VHfTaO₆ (space group P4₂nm, #102) / GGA-PBEsol / ΔE_f: -3.0 eV atom⁻¹